Simulation summary

Formula	System	Theory	Remark	Isotropic ²⁹Si hyperfine parameter A<sub>iso</sub> [MHz]	b(²⁹Si) (A∥ = a + 2b) [MHz]
4H-carborundum	defect pair of a Cl substitutional on C and a vanadium substitutional on Si, 4H polytype, charge +3, spin 1/2, on the quasi-cubic site of C and the quasi-cubic site of Si, about Cs symmetry, nucleus: Si with 4 C at 1.87 to 1.90 Å, 3.21 Å from the atom with the most spin, mean of 2 alike	r²SCAN on HSE06 geometries	the isotropic part lacks core polarization	-9.03	-0.58